* Rb2Sn(CO3)2 (R-3m): hybrid DFT (HSE06) theoretical lowest direct bandgap 4.22 eV
* Gd2YH4 (P-3m1): DFT (r2SCAN) FM stabilisation energy against the most favourable competing order -17 meV per magnetic atom
* monoclinic zirconia: DFT (r2SCAN) modulus of rigidity 92 GPa, Young's modulus 237 GPa; vs experiment: shear modulus 97 GPa (monoclinic, polycrystal, extrapolated to zero porosity), Young's modulus 250 GPa (monoclinic)
* VWPt2 (P4/mmm): DFT (r2SCAN) B0 274 GPa
* Ti2ReO6 (P4_2/mnm): DFT (r2SCAN) atomic volume 10.6 Å³/atom
* Tl2Mn3Se4 (Cm): hybrid DFT (HSE06) theoretical lowest direct bandgap 2.10 eV
* CrRu (Cmcm): DFT (r2SCAN) formation enthalpy 0.16 eV per atom
* Rh3CuGa2 (P-3m1): DFT (PBE) total magnetic moment per atom 0.00 μ_B/atom
* LiZnI3 (C222_1): r2SCAN+rVV10 modulus of rigidity 6 GPa, Young's modulus 17 GPa
* LaPS (Pnma): DFT (r2SCAN) ρ 4.78 g/cm3, energy relative to competing phases -66 meV/atom, cohesive energy per atom 5.33 eV per atom
* CrMo2O6 (P2_1/c): DFT (PBE) ρ 5.79 g/cm3, energy relative to competing phases 31 meV/atom, cohesive energy per atom 5.87 eV per atom, DOS at the Fermi level 0.29 per eV per atom
* Na3GdMn2O6 (C2/m): r2SCAN+U+rVV10 formation enthalpy -2.30 eV per atom